DFT results

PBE0-D3(BJ) gives the gas-phase reaction Hf(NMe2)3(iPr-amd) → Hf(NMe2)3 + iPr-amd (iPr-amd: N,N'-diisopropylacetamidinato) a shortest Hf-N bond length to the leaving ligand in the reactant of 2.206 angstrom, a maximum Hf-N distance to the leaving ligand in the reactant of 2.306 angstrom, a total Wiberg-Mayer bond index to the leaving ligand of 0.96, a q$_{Bader}$(LG), reactant (LG = leaving group) of -0.67 e and an electronic dissociation energy to unrelaxed fragments of 540 kJ/mol.

PBE0-D3(BJ) predicts that the gas-phase reaction Hf(NMe2)3(Me-amd) → Hf(NMe2)3 + Me-amd (Me-amd: N,N'-dimethylacetamidinato) has a shortest Hf-N bond length to the leaving ligand in the reactant of 2.203 angstrom, a maximum Hf-N distance to the leaving ligand in the reactant of 2.302 angstrom, a total Wiberg-Mayer bond index to the leaving ligand of 0.96, a q$_{Bader}$(LG), reactant (LG = leaving group) of -0.67 e and an electronic dissociation energy to unrelaxed fragments of 522 kJ/mol.